DFT results

Within PET-OMat-S (machine-learned potential), InGaB4N6 (No. 8) is found to have a wavenumber of the lowest-lying optical phonon at the Brillouin zone centre (negative if imaginary) of 43.54 cm-1.
SrZnO2 (R-3m) (+1% biaxial strain in the (10-10) plane) was studied in r²SCAN, where its wavenumber of the lowest-lying optical phonon at the Brillouin zone centre (negative if imaginary) equals 117.2 cm-1, its average electronic part of the relative permittivity equals 3.183 and its long-wavelength refractive index n∞ averaged over polarisation directions equals 1.784.
Within r²SCAN, YAu2Si2 (I4/mmm) (+6.75% shear strain between [110] and [001]) is found to have a wavenumber of the lowest-lying optical phonon at the Brillouin zone centre (negative if imaginary) of 45.91 cm-1.
CaMg2P2O8 (No. 147) (lattice fixed to that of SrMg2P2O8) was studied in PBEsol, where its wavenumber of the lowest-lying optical phonon at the Brillouin zone centre (negative if imaginary) equals 90.90 cm-1, its average electronic part of the relative permittivity equals 2.499, its long-wavelength refractive index n∞ averaged over polarisation directions equals 1.581 and its double refraction (ne − no) equals 0.004.
Within PBEsol, TiV2CN2 (No. 156) is found to have a wavenumber of the lowest-lying optical phonon at the Brillouin zone centre (negative if imaginary) of 188.5 cm-1.
Mo8NbW (No. 2) (lattice fixed to that of Mo8CrW) was studied in PET-OMat-S (machine-learned potential), where its wavenumber of the lowest-lying optical phonon at the Brillouin zone centre (negative if imaginary) equals 147.0 cm-1.
Within r²SCAN, Mn2RuSi (No. 216) (remark: doubtful: the run may have ended in a false, metastable or unconverged electronic or spin state) is found to have a wavenumber of the lowest-lying optical phonon at the Brillouin zone centre (negative if imaginary) of 179.7 cm-1.
LuAuSi (No. 194) was studied in PBEsol, where its wavenumber of the lowest-lying optical phonon at the Brillouin zone centre (negative if imaginary) equals -103.3 cm-1.
Within HSE06, SrRh2As2 (No. 139) (+3.6% uniaxial strain parallel to [001]) is found to have a wavenumber of the lowest-lying optical phonon at the Brillouin zone centre (negative if imaginary) of 88.89 cm-1.
SrGa3Si (I4mm) was studied in PET-MAD-S 1.6 (machine-learned potential), where its wavenumber of the lowest-lying optical phonon at the Brillouin zone centre (negative if imaginary) equals 85.13 cm-1.
Within LDA, PdAl2 (No. 225) is found to have a wavenumber of the lowest-lying optical phonon at the Brillouin zone centre (negative if imaginary) of 247.0 cm-1.
Within PBEsol, Hg3In3As2PSe3 (No. 8) is found to have a wavenumber of the lowest-lying optical phonon at the Brillouin zone centre (negative if imaginary) of 28.31 cm-1.
Cd3Mg2Se2Te3 (No. 160) was studied in r²SCAN, where its wavenumber of the lowest-lying optical phonon at the Brillouin zone centre (negative if imaginary) equals 22.23 cm-1.
Within HSE06, ordered ZnS0.75Se0.25 (No. 139) is found to have a wavenumber of the lowest-lying optical phonon at the Brillouin zone centre (negative if imaginary) of -41.56 cm-1.
IrRhCdGa (No. 216) was studied in HSE06, where its wavenumber of the lowest-lying optical phonon at the Brillouin zone centre (negative if imaginary) equals 150.8 cm-1.
NiCu4 (No. 87) was studied in PBEsol, where its wavenumber of the lowest-lying optical phonon at the Brillouin zone centre (negative if imaginary) equals 171.1 cm-1.
Within HSE06, Be2CuGaSe4 (I-42m) is found to have a wavenumber of the lowest-lying optical phonon at the Brillouin zone centre (negative if imaginary) of 96.53 cm-1.
MoGeO2 (No. 166) (-3% uniaxial strain parallel to [11-20]) was studied in PBEsol, where its wavenumber of the lowest-lying optical phonon at the Brillouin zone centre (negative if imaginary) equals 74.74 cm-1.
AlS (No. 194) (under 1.5 GPa) was studied in r2SCAN+D3(BJ), where its wavenumber of the lowest-lying optical phonon at the Brillouin zone centre (negative if imaginary) equals 39.20 cm-1.
Within r2SCAN+D3(BJ)-ATM, KNaSbH (P3m1) is found to have a wavenumber of the lowest-lying optical phonon at the Brillouin zone centre (negative if imaginary) of 57.75 cm-1, an average electronic part of the relative permittivity of 5.129 and a long-wavelength refractive index n∞ averaged over polarisation directions of 2.265.
Within MACE-MPA-0 (machine-learned potential), TiNi5 (No. 65) is found to have a wavenumber of the lowest-lying optical phonon at the Brillouin zone centre (negative if imaginary) of 151.7 cm-1.
L12 AlCu3 (No. 221) (under 3 GPa) was studied in r²SCAN, where its wavenumber of the lowest-lying optical phonon at the Brillouin zone centre (negative if imaginary) equals 173.3 cm-1.
CdZn4Se4Te (Imm2) was studied in Stillinger-Weber (force field), where its wavenumber of the lowest-lying optical phonon at the Brillouin zone centre (negative if imaginary) equals 50.07 cm-1.
MgZn4SSe4 (No. 160) was studied in PBEsol, where its wavenumber of the lowest-lying optical phonon at the Brillouin zone centre (negative if imaginary) equals 32.69 cm-1, its average electronic part of the relative permittivity equals 6.589 and its long-wavelength refractive index n∞ averaged over polarisation directions equals 2.567.